Simulation summary

With transition-state theory on r2SCAN+rVV10 (no better than guessing on published processes), we obtain for the initial uptake of (1-ethyl-1,4-cyclohexadiene)(ethylbenzene)ruthenium after the inhibitor bis(dimethylamino)dimethylsilane (100 Pa; a full layer wherever it stays) on adsorbate-free Ru(0001) against model SiOCH (methylated a-SiO2, 2.8 Si-bound CH3 and 1.4 OH per square nanometre) (precursor at 10 Pa) (remark: this method missed its lab check on sticking probabilities; first steps on ideal surfaces, not a film's selectivity; one patch of a glass that a learned potential made; the limits are for a further step that takes 1 s or no time; the slab may have a lower form; this approach missed its lab check on selectivity; uptake on Ru(0001) is rough; uptake on SiOCH may be too low) a lower limit of log_10[R_uptake(Ru(0001))/R_uptake(SiOCH)] at 250 °C of -6.2, a lower limit of log_10[R_uptake(Ru(0001))/R_uptake(SiOCH)] at 350 °C of -4.8, an orders of magnitude by which uptake on Ru(0001) is faster than on SiOCH at 250 °C, upper limit of -4.4 and an orders of magnitude by which uptake on Ru(0001) is faster than on SiOCH at 350 °C, upper limit of -1.1.